Computed values

compound  symmetry  case  method  remark  result
MgScIrSn  F$\bar{4}$3m  -  HSE06  -  computed E$_{gap}$ 1.04 eV
LuScSe$_{2}$  R3m  -  PET-MAD-S 1.6 (machine-learned potential)  -  bulk modulus B$_{0}$ 86 GPa
ZrRh$_{2}$Ni  P4/mmm  -  SevenNet-l3i5 (machine-learned potential)  without LO-TO splitting  highest phonon wavenumber at q = 0 (without LO–TO splitting) 242 cm⁻¹
CuIn5  P4/mmm  on the lattice of AuIn5  PET-OMat-S (machine-learned potential)  without LO-TO splitting  highest phonon wavenumber at q = 0 (without LO–TO splitting) 94 cm⁻¹